Simulation summary

According to CHGNet 0.3.0 (machine-learned potential), the (001) surface of rock-salt NaCl (Fm-3m) (11.2 Å film) has a specific surface energy of 0.12 J/m^2. When it is measured, the surface energy is 0.3 J/m² ((001) face, extrapolated to 0 K, cleavage or contact angle).
At the WC level, a (100)-oriented surface of hafnium molybdenum silicide (HfMoSi) (Pnma, no. 62) (10.4 Å film) (remark: doubtful: it includes the strain energy of another functional's geometry) shows a specific surface energy of 3.16 J/m^2.
At the DFT-PBEsol level, the (001) surface of FeB-type HfSi (Pnma) (7.8 Å film) shows a specific surface energy of 2.58 J/m^2.
According to DFT-PBEsol, rocksalt CZr (001) (7.1 Å film) (remark: doubtful: it includes the strain energy of another functional's geometry) has a specific surface energy of 1.85 J/m^2. Measurements on CZr (Fm-3m) find a mean surface energy of 0.9 J/m².
At the DFT-PBEsol level, a (100)-oriented surface of cesium silver fluoride (CsAgF3) (I4/mcm, no. 140) (6.3 Å film) shows a specific surface energy of 0.26 J/m^2.
According to EAM (force field), fcc Co (111) (8.1 Å film) has a specific surface energy of 2.31 J/m^2. Measurements on Co (Fm-3m) find a mean surface energy of 1.95 J/m² (solid at melting point).
According to MS2, a (11-20)-oriented surface of Cu2SnBi intermetallic (P-6m2, no. 187) (8.5 Å film) (remark: doubtful: it includes the strain energy of another functional's geometry) has a specific surface energy of 0.84 J/m^2.
According to MS2, NaCl-type FLi (001) (17.6 Å film) (remark: doubtful: it includes the strain energy of another functional's geometry) has a specific surface energy of 0.32 J/m^2. Experiment gives FLi (Fm-3m) a surface energy of 0.34 J/m² (experimental).